{"formula": "RhCo₄", "sg": "I4/m", "xc": "PBEsol+DMFT", "highest long-lived on-site d-electron moment in the paramagnetic (PM) phase [Bohr magnetons]": 0.851, "max. instantaneous d moment [Bohr magnetons]": 1.669, "quasi-particle mass in units of the bare band mass": 2.341}
{"formula": "BaRhCoP₂", "sg": "I-4m2", "xc": "PBEsol+DMFT", "highest long-lived on-site d-electron moment in the paramagnetic (PM) phase [Bohr magnetons]": 0.293, "max. instantaneous d moment [Bohr magnetons]": 1.434, "quasi-particle mass in units of the bare band mass": 1.270}
{"formula": "VPt₂Al", "sg": "Fm-3m", "xc": "PBEsol+DMFT", "highest long-lived on-site d-electron moment in the paramagnetic (PM) phase [Bohr magnetons]": 2.022, "max. instantaneous d moment [Bohr magnetons]": 2.556}
{"formula": "WC-type ruthenium monoboride", "xc": "PBEsol+DMFT", "highest long-lived on-site d-electron moment in the paramagnetic (PM) phase [Bohr magnetons]": 0.070, "max. instantaneous d moment [Bohr magnetons]": 1.508, "quasi-particle mass in units of the bare band mass": 1.121}
{"formula": "Cu₂CoSiSe₂Te₂", "sg": "C2", "xc": "PBEsol+DMFT", "remark": "not the ground state", "highest long-lived on-site d-electron moment in the paramagnetic (PM) phase [Bohr magnetons]": 1.928, "max. instantaneous d moment [Bohr magnetons]": 2.046}
{"formula": "NbNi₂Sn", "sg": "Fm-3m", "xc": "PBEsol+DMFT", "highest long-lived on-site d-electron moment in the paramagnetic (PM) phase [Bohr magnetons]": 0.129, "max. instantaneous d moment [Bohr magnetons]": 1.726, "quasi-particle mass in units of the bare band mass": 1.220}
{"formula": "Fe₂CoGe", "sg": "P4/mmm", "case": "biaxially strained by -1% in the (100) plane", "xc": "PBEsol+DMFT", "highest long-lived on-site d-electron moment in the paramagnetic (PM) phase [Bohr magnetons]": 1.994, "max. instantaneous d moment [Bohr magnetons]": 2.416}
{"formula": "LaRuSn", "sg": "P4/nmm", "xc": "PBEsol+DMFT", "highest long-lived on-site d-electron moment in the paramagnetic (PM) phase [Bohr magnetons]": 0.096, "max. instantaneous d moment [Bohr magnetons]": 1.488, "quasi-particle mass in units of the bare band mass": 1.074}
{"formula": "vanadium disilicide", "sg": "Fm-3m", "xc": "PBEsol+DMFT", "highest long-lived on-site d-electron moment in the paramagnetic (PM) phase [Bohr magnetons]": 0.908, "max. instantaneous d moment [Bohr magnetons]": 2.072, "quasi-particle mass in units of the bare band mass": 1.721}
{"formula": "Mg₂TiAl", "sg": "F222", "xc": "PBEsol+DMFT", "highest long-lived on-site d-electron moment in the paramagnetic (PM) phase [Bohr magnetons]": 1.093, "max. instantaneous d moment [Bohr magnetons]": 2.033, "quasi-particle mass in units of the bare band mass": 1.785}
{"formula": "Ti₂ZnGe", "sg": "P4/mmm", "xc": "PBEsol+DMFT", "highest long-lived on-site d-electron moment in the paramagnetic (PM) phase [Bohr magnetons]": 0.248, "max. instantaneous d moment [Bohr magnetons]": 1.672, "quasi-particle mass in units of the bare band mass": 1.278}
{"formula": "NbSi", "sg": "Pm-3m", "xc": "PBEsol+DMFT", "highest long-lived on-site d-electron moment in the paramagnetic (PM) phase [Bohr magnetons]": 0.104, "max. instantaneous d moment [Bohr magnetons]": 1.738, "quasi-particle mass in units of the bare band mass": 1.094}
{"formula": "Ti₄CN₂", "sg": "I4/mmm", "case": "at the lattice parameters of Hf₄CN₂", "xc": "PBEsol+DMFT", "highest long-lived on-site d-electron moment in the paramagnetic (PM) phase [Bohr magnetons]": 0.206, "max. instantaneous d moment [Bohr magnetons]": 1.569, "quasi-particle mass in units of the bare band mass": 1.261}
{"formula": "InVO4", "sg": "Cmcm", "case": "+2.25% shear strain between [010] and [001]", "xc": "PBEsol+DMFT", "highest long-lived on-site d-electron moment in the paramagnetic (PM) phase [Bohr magnetons]": 0.015, "max. instantaneous d moment [Bohr magnetons]": 1.476}
{"formula": "WNbS₂Se₂", "sg": "P-6m2", "xc": "PBEsol+DMFT", "highest long-lived on-site d-electron moment in the paramagnetic (PM) phase [Bohr magnetons]": 0.232, "max. instantaneous d moment [Bohr magnetons]": 1.707, "quasi-particle mass in units of the bare band mass": 1.139}
{"formula": "VPtS₃Te", "sg": "P3m1", "case": "at the lattice parameters of SnPtS₃Te", "xc": "PBEsol+DMFT", "highest long-lived on-site d-electron moment in the paramagnetic (PM) phase [Bohr magnetons]": 1.349, "max. instantaneous d moment [Bohr magnetons]": 2.164, "quasi-particle mass in units of the bare band mass": 2.468}
{"formula": "Zr₂MoAu", "sg": "Fm-3m", "case": "biaxially strained by +1% in the (001) plane", "xc": "PBEsol+DMFT", "highest long-lived on-site d-electron moment in the paramagnetic (PM) phase [Bohr magnetons]": 0.100, "max. instantaneous d moment [Bohr magnetons]": 1.694, "quasi-particle mass in units of the bare band mass": 1.032}
{"formula": "WPd₃", "sg": "P6₃/mmc", "xc": "PBEsol+DMFT", "highest long-lived on-site d-electron moment in the paramagnetic (PM) phase [Bohr magnetons]": 0.002, "max. instantaneous d moment [Bohr magnetons]": 0.794, "quasi-particle mass in units of the bare band mass": 1.018}
{"formula": "La₄Ni₂Zn₂BC", "sg": "I4/mmm", "xc": "PBEsol+DMFT", "highest long-lived on-site d-electron moment in the paramagnetic (PM) phase [Bohr magnetons]": 0.062, "max. instantaneous d moment [Bohr magnetons]": 1.080, "quasi-particle mass in units of the bare band mass": 1.069}
{"formula": "MnCoAl", "sg": "P4/nmm", "xc": "PBEsol+DMFT", "highest long-lived on-site d-electron moment in the paramagnetic (PM) phase [Bohr magnetons]": 0.691, "max. instantaneous d moment [Bohr magnetons]": 2.014, "quasi-particle mass in units of the bare band mass": 2.174}
{"formula": "ordered Hf₀.₂₅Ti₀.₇₅N", "sg": "Pm-3m", "xc": "PBEsol+DMFT", "highest long-lived on-site d-electron moment in the paramagnetic (PM) phase [Bohr magnetons]": 0.126, "max. instantaneous d moment [Bohr magnetons]": 1.442, "quasi-particle mass in units of the bare band mass": 1.205}
{"formula": "Co2Pd3Pt3", "sg": "Fmmm", "xc": "PBEsol+DMFT", "highest long-lived on-site d-electron moment in the paramagnetic (PM) phase [Bohr magnetons]": 1.835, "max. instantaneous d moment [Bohr magnetons]": 1.999}
{"formula": "Ti₂NiAl₈", "sg": "P4/mmm", "case": "at the lattice parameters of Zr₂NiAl₈", "xc": "PBEsol+DMFT", "highest long-lived on-site d-electron moment in the paramagnetic (PM) phase [Bohr magnetons]": 0.180, "max. instantaneous d moment [Bohr magnetons]": 1.659, "quasi-particle mass in units of the bare band mass": 1.129}
{"formula": "Ni5Sb", "sg": "Cmmm", "xc": "PBEsol+DMFT", "highest long-lived on-site d-electron moment in the paramagnetic (PM) phase [Bohr magnetons]": 0.175, "max. instantaneous d moment [Bohr magnetons]": 1.007, "quasi-particle mass in units of the bare band mass": 1.736}